First-principles data

compound & symmetry & functional & highest polar LO phonon frequency [cm^-1] \\
\hline
In4AsP3 & P-43m & r2SCAN and r2SCAN+rVV10 & 333 \\